DFT results

According to HSE06+D3(BJ), C12H4N4S3 (Pna2_1, orthorhombic) (pressurized to 3 GPa) has a theoretical band gap of 1.70 eV.